When Mg on Hf's site next to Ti on Hf's site in monoclinic HfO2 (P21/c) (charge -2) is calculated with r²SCAN (remark: such values missed their lab check), the initial-state O 1s binding-energy shift from the perfect crystal (one atom 2.9 Å from the defect's centre, the highest in value of 3 sorts there) is -0.68 eV, the initial-state O 1s binding-energy shift from the perfect crystal (one atom 3.0 Å from the defect's centre) is -0.59 eV, the initial-state O 1s binding-energy shift from the perfect crystal (one atom 3.2 Å from the defect's centre) is -0.36 eV, the initial-state O 1s binding-energy shift from the perfect crystal (one atom 3.6 Å from the defect's centre) is -0.39 eV, the initial-state O 1s binding-energy shift from the perfect crystal (one atom 3.9 Å from the defect's centre) is -0.88 eV and the initial-state O 1s binding-energy shift from the perfect crystal (one atom 4.1 Å from the defect's centre, the lower in value of 2 sorts there) is -0.86 eV.
When Hf replacing Al next to an O self-interstitial in corundum (Al$_2$O$_3$) (in the q = +1 charge state) is calculated with r²SCAN (remark: such values missed their lab check), the initial-state O 1s binding-energy shift from the perfect crystal (one atom 3.8 Å from the defect's centre) is 0.63 eV.
When N on O's site next to Sc on Hf's site in HfZrO4 (Pc) (polar orthorhombic phase, Hf and Zr in alternate (001) planes, charge 0, on the O site with 2 Hf at 2.04 to 2.13 Å and 1 Zr at 2.17 Å) is calculated with r²SCAN (remark: such values missed their lab check), the initial-state O 1s binding-energy shift from the perfect crystal (one atom 1.4 Å from the defect's centre) is 1.54 eV, the initial-state O 1s binding-energy shift from the perfect crystal (one atom 2.2 Å from the defect's centre) is -0.21 eV, the initial-state O 1s binding-energy shift from the perfect crystal (one atom 2.4 Å from the defect's centre) is -0.26 eV, the initial-state O 1s binding-energy shift from the perfect crystal (one atom 2.6 Å from the defect's centre) is -0.06 eV, the initial-state O 1s binding-energy shift from the perfect crystal (one atom 2.9 Å from the defect's centre) is -0.13 eV and the initial-state O 1s binding-energy shift from the perfect crystal (one atom 3.1 Å from the defect's centre, the lower in value of 2 sorts there) is -0.16 eV.
We ran r²SCAN on N replacing O next to Si replacing Y in C-type O$_3$Y$_2$ (q = -2, 6-fold coordinated Y site, host Y–O bond lengths 2.25–2.33 Å) (remark: such values missed their lab check) and found that its initial-state O 1s binding-energy shift from the perfect crystal (one atom 2.0 Å from the defect's centre) is 0.14 eV, its initial-state O 1s binding-energy shift from the perfect crystal (one atom 2.1 Å from the defect's centre) is 0.13 eV, its initial-state O 1s binding-energy shift from the perfect crystal (one atom 3.0 Å from the defect's centre) is -1.15 eV, its initial-state O 1s binding-energy shift from the perfect crystal (one atom 3.3 Å from the defect's centre) is -1.30 eV, its initial-state O 1s binding-energy shift from the perfect crystal (one atom 3.6 Å from the defect's centre) is -1.02 eV and its initial-state O 1s binding-energy shift from the perfect crystal (one atom 3.8 Å from the defect's centre) is -0.51 eV.